DFT results

Fe3N2 (#139), +1.5% strain applied along the [100] axis | BEEF-vdW (remark: not the ground state) | volume 9.6 Å³ per atom
wurtzite BeO (#186), -2% biaxial strain parallel to (10-10) | MS-B86bl | energy relative to the unstrained cell 9.094 meV/atom | mean in-plane stress, positive in tension -10.37 GPa
LaYIn2S6 (Pmn21) | GGA-PBEsol | static dielectric constant 23.8
Be2Cd3STe4 (#160) | rMS-RPBEl | formation energy -0.32 eV per atom
CsLuCdBr6 (#149) | LAK (remark: doubtful: it includes the strain energy of another functional's geometry) | formation energy -1.92 eV per atom
KNO3 (R3m), -0.5% biaxial strain in the (10-10) plane | HSE06@PBE | theoretical band gap 5.16 eV
RuCoNi2Si8 (P4/mmm) | PET-OMat-S (machine-learned potential) | formation energy -0.39 eV per atom
LaPtNAs (#129) | HSE06 hybrid DFT | density of states within about 0.2 eV of the Fermi level 0.273 states/eV per atom | elastic constant C11 26.91 GPa | elastic constant C12 219.6 GPa | elastic constant C13 118.3 GPa | elastic constant C33 285.6 GPa | elastic constant C44 61.37 GPa
ottemannite (Sn2S3) (#62), uniaxially strained by +1.5% along [010], zero transverse strain | PBEsol0 | theoretical smallest direct gap 2.028 eV | energy relative to the unstrained cell 1.564 meV/atom | uniaxial stress, positive in tension 1.398 GPa
Hg3S2Se (#160) | GGA-PBEsol | bulk modulus 57 GPa
Ti3Si4C7 (R3m) | r2SCAN meta-GGA | theoretical smallest direct gap 1.458 eV
Ba2SrCa3As6 (#155) | DFT-LDA | volume 28.5 Å³ per atom
SrPdAuAg (#119) | rev-vdW-DF2 | density of states within about 0.2 eV of the Fermi level 0.269 states/eV per atom | mean Fermi velocity 8.316 10⁵ m/s
PtAuSn4 (#123) | r2SCAN meta-GGA | density of states within about 0.2 eV of the Fermi level 0.410 states/eV per atom | Drude plasma energy (mean over directions) 5.913 eV | Drude plasma energy (in the basal plane) 5.504 eV | Drude plasma energy (along c) 6.657 eV | resistivity times mean free path, ρλ (mean over directions) 13.48 10⁻¹⁶ Ω m² | resistivity times mean free path, ρλ (in the basal plane) 15.48 10⁻¹⁶ Ω m²
K4InI3Br2 (C2/m) | r2SCAN meta-GGA | formation energy -1.67 eV per atom
OsP4 (#20) | DFT-LDA | theoretical band gap 0.62 eV [experiment: OsP4 (r, CdP4 type, P21/c): band gap = 0.4 eV (powder, 300 to 500 K, thermal gap, twice the resistivity activation energy, resistivity vs temperature)]